Relaxed structures from a DFT study of B on C's site next to Cl on C's site in SiC (P63mc); 4H polytype, on the C site with 4 Si at 1.88 to 1.90 Å and the C site with 4 Si at 1.89 Å

They can include metastable forms, forms that only their symmetry keeps from distorting, and reference structures, such as a clean host or a free molecule. Many lattices were held, and may come from another functional. Learned potentials proposed many of the starting structures, and made any amorphous part.

A supercell with the defect (1 B, 78 C, 1 Cl and 80 Si atoms), relaxed in r2SCAN:
160
Lattice="-6.1558 10.6622 0 7.6948 -2.6655 -10.0772 -12.3116 -5.3311 0" pbc="T T T"
Si -0.008 -5.323 -10.069
Si -6.187 -0.046 -10.07
Si -3.076 -0.025 -10.062
Si 0.031 -0.038 -10.072
Si -7.747 2.656 -10.068
Si 1.582 2.658 -10.07
Si 0.004 5.343 -10.069
Si 3.073 5.33 -10.076
Si 1.592 -2.67 -10.041
Si 4.578 -2.653 -10.046
Si -4.904 2.493 -9.98
Si -1.243 2.491 -9.955
Si -3.077 6.027 -9.819
C -6.152 -5.318 -8.197
C -3.075 -5.331 -8.198
C -7.7 -2.665 -8.198
C -4.613 -2.659 -8.201
C -1.541 -2.666 -8.191
C 1.505 -2.635 -8.155
C 4.654 -2.635 -8.162
C -9.237 -0.001 -8.188
C -6.168 -0.012 -8.184
C -3.071 -0.003 -8.185
C 0.003 0.004 -8.184
C 3.075 0.002 -8.194
C -4.634 2.65 -8.176
C -10.771 2.66 -8.196
C -7.706 2.66 -8.182
C -1.517 2.653 -8.16
C 1.548 2.668 -8.182
C -6.152 5.337 -8.186
C -0.001 5.333 -8.185
C -3.073 5.3 -8.122
Si -4.617 -6.224 -7.578
Si -3.078 -3.553 -7.575
Si -6.156 -3.544 -7.578
Si -7.706 -0.898 -7.553
Si -4.619 -0.889 -7.565
Si -1.53 -0.895 -7.554
Si 4.622 -0.88 -7.56
Si -9.245 1.775 -7.554
Si -3.076 1.764 -7.553
Si 3.084 1.772 -7.554
Si -7.693 4.442 -7.567
Si -4.619 4.447 -7.552
Si 1.54 4.444 -7.552
Si -3.077 7.144 -7.606
Si -0.003 -3.54 -7.549
Si 1.535 -0.882 -7.54
Si -6.189 1.756 -7.534
Si 0.032 1.76 -7.526
Si -1.534 4.448 -7.542
Si 0.001 7.123 -7.546
C -7.713 -6.218 -5.683
C -9.236 -3.554 -5.663
C -3.077 -3.552 -5.678
C -6.157 -3.533 -5.699
C -10.773 -0.888 -5.659
C -7.699 -0.887 -5.663
C -4.615 -0.87 -5.677
C -1.539 -0.887 -5.662
C 1.535 -0.879 -5.65
C -12.312 1.777 -5.654
C -9.236 1.775 -5.66
C -6.159 1.775 -5.657
C -3.077 1.784 -5.67
C -10.762 4.434 -5.697
C -7.682 4.436 -5.675
C -4.62 4.442 -5.667
C -1.533 4.443 -5.656
C -6.157 7.107 -5.658
C -3.081 7.121 -5.671
C 0.002 1.776 -5.647
Si -6.165 -5.331 -5.089
Si -4.62 -2.643 -5.088
Si -9.219 5.319 -5.092
Si -3.078 5.346 -5.053
Si -9.235 -5.329 -5.03
Si -10.767 -2.663 -5.03
Si -7.696 -2.667 -5.043
Si -1.534 -2.667 -5.046
Si -12.309 0.004 -5.031
Si -9.234 0 -5.033
Si -6.161 -0.002 -5.037
Si -3.074 0.007 -5.04
Si -0.001 -0.002 -5.026
Si -10.775 2.668 -5.039
Si -7.698 2.663 -5.039
Si -4.617 2.672 -5.043
Si -1.537 2.672 -5.032
Si -6.149 5.332 -5.042
Si -4.61 7.999 -5.042
Si -1.549 8.001 -5.042
C -7.716 -2.645 -3.157
C -4.594 -2.624 -3.182
C -6.153 -0.003 -3.155
C -3.078 0.011 -3.158
C -7.69 2.664 -3.151
C -4.617 2.667 -3.165
B -12.338 5.315 -3.154
C -9.185 5.327 -3.179
C -6.143 5.328 -3.153
C -3.081 5.321 -3.16
C -7.688 7.996 -3.157
C -9.269 -5.33 -3.142
C -10.777 -2.665 -3.146
C -12.309 -0.003 -3.145
C -9.231 -0.001 -3.147
C -0.017 0 -3.143
C -13.866 2.637 -3.148
C -10.758 2.639 -3.143
C -1.541 2.667 -3.15
C -4.619 7.996 -3.149
Si -10.754 6.231 -2.878
Si -10.792 -4.445 -2.519
Si -7.733 -4.424 -2.524
Si -12.313 -1.778 -2.519
Si -9.238 -1.771 -2.52
Si -6.169 -1.783 -2.529
Si -3.058 -1.761 -2.529
Si -13.858 0.875 -2.528
Si -10.763 0.877 -2.519
Si -7.689 0.882 -2.511
Si -4.618 0.897 -2.526
Si -1.547 0.894 -2.507
Si -12.315 3.511 -2.525
Si -9.231 3.542 -2.536
Si -15.39 3.552 -2.524
Si -6.148 3.551 -2.524
Si -3.08 3.552 -2.525
Si -7.667 6.223 -2.538
Si -4.606 6.22 -2.527
Si -6.152 8.886 -2.519
C -6.209 -1.778 -0.659
C -4.617 0.931 -0.652
C -9.177 8.898 -0.656
C -10.794 -4.443 -0.624
C -12.311 -1.775 -0.628
C -9.237 -1.78 -0.625
C -13.853 0.869 -0.63
C -10.763 0.883 -0.624
C -7.68 0.881 -0.619
C -1.549 0.899 -0.62
C -15.394 3.548 -0.622
C -12.327 3.496 -0.604
C -9.223 3.524 -0.629
C -6.152 3.557 -0.627
C -3.076 3.557 -0.63
C -13.899 6.223 -0.603
Cl -10.746 6.236 -0.581
C -7.663 6.219 -0.628
C -4.604 6.221 -0.63
C -6.155 8.881 -0.624
Si -10.777 -2.663 -0.006
Si -12.306 -0.005 -0.008
Si -9.219 -0.003 0
Si -0.024 0 -0.002
Si -4.611 2.672 -0.007
Si -1.539 2.667 -0.004
Si -3.076 5.32 -0.004
